{"formula": "isolated slab with 12 metal-atom layers built from bulk P21/c HfO2 in the (101) orientation", "case": "clean surface", "xc": "r2SCAN+rVV10", "remark": "not checked against measurements", "average bond length d_avg in cation layer 1 from the surface (mean of both sides of the slab) [Å]": 2.021, "average bond length d_avg in cation layer 2 from the surface (mean of both sides of the slab) [Å]": 2.105, "average bond length d_avg in cation layer 3 from the surface (mean of both sides of the slab) [Å]": 2.123, "average bond length d_avg in cation layer 4 from the surface (mean of both sides of the slab) [Å]": 2.124, "average bond length d_avg in cation layer 5 from the surface (mean of both sides of the slab) [Å]": 2.124, "average bond length d_avg in cation layer 6 from the surface (mean of both sides of the slab) [Å]": 2.124}